- LaGe3 in R-3m, neutral La vacancy (site 2 of 2), 48-atom cell, Ge-rich: PBEsol formation energy 0.95 eV
- rhombohedral AlGa3P3Sb in R3m, No. 160, neutral P-on-Ga antisite defect (next to 4 P), 32-atom cell, from the pure elements: BLYP (remark: doubtful: it includes the strain energy of another functional's geometry) formation energy 2.42 eV
- orthorhombic CdPb5Se3Te3 in Pmm2, No. 25, neutral Te-on-Pb antisite defect (site 1 of 5), 24-atom cell, from the pure elements: vdW-DF-cx (remark: doubtful: it includes the strain energy of another functional's geometry) formation energy 2.13 eV
- tetragonal GeLaZr in P4/nmm, No. 129, neutral La self-interstitial, 24-atom cell, from the pure elements: MACE-MPA-0 (machine-learned potential) formation energy 2.10 eV
- trigonal Mo2S5Te3W2 in P3m1, No. 156, neutral Te vacancy defect (site 2 of 3), 48-atom cell, from the pure elements: PBEsol (remark: doubtful: it includes the strain energy of another functional's geometry) formation energy 1.73 eV
- PtSSe in P-3m1, neutral Pt vacancy, 24-atom cell, from the pure elements: rev-vdW-DF2 formation energy 2.94 eV
- monoclinic Al3Ga2In3P8 in Pm, No. 6, neutral P-on-Ga antisite defect (site 1 of 2), 32-atom cell, from the pure elements: MS2 (remark: doubtful: it includes the strain energy of another functional's geometry) formation energy 2.78 eV
- Ba2MgAl2As4 in C2/m, neutral Al vacancy, 36-atom cell, from the pure elements: PBEsol+D3(BJ) (remark: doubtful: it includes the strain energy of another functional's geometry) formation energy 2.12 eV
- rhombohedral O3ScY in R3, No. 146, neutral O vacancy defect (site 1 of 2), 30-atom cell, from the pure elements: r²SCAN formation energy 7.01 eV
- tetragonal Al4Co2CuNi in P4/mmm, No. 123, neutral H at an interstitial site, 32-atom cell, from the pure elements: LDA (remark: doubtful: it includes the strain energy of another functional's geometry) formation energy 0.17 eV
- Ti5TaSb2 in P-4m2, neutral Sb vacancy, 32-atom cell, from the pure elements: HSE06 (remark: doubtful: it includes the strain energy of another functional's geometry) formation energy 4.35 eV
- trigonal CN3Nb4Ta4 in P3m1, No. 156, neutral O at an interstitial site, 48-atom cell, from the pure elements: SevenNet-l3i5 (machine-learned potential) formation energy -2.53 eV
- hexagonal GaMg4Pt2Si in P-6m2, No. 187, neutral Ga-on-Mg antisite defect (next to 3 Ga, 4 Mg and 4 Pt), 32-atom cell, from the pure elements: MACE-MPA-0 (machine-learned potential) formation energy 0.40 eV
- MgCd5S4Te2 in P3m1, neutral S vacancy (site 2 of 4), 36-atom cell, from the pure elements: HSE06 formation energy 3.26 eV
- trigonal C4MoNb6Ta in P3m1, No. 156, neutral C vacancy defect (site 2 of 4), 48-atom cell, from the pure elements: SG4 (remark: doubtful: it includes the strain energy of another functional's geometry) formation energy 3.21 eV
- tetragonal BrCsO4 in I41/amd, No. 141, neutral O vacancy defect, 24-atom cell, from the pure elements: MACE-MPA-0 (machine-learned potential) formation energy -0.47 eV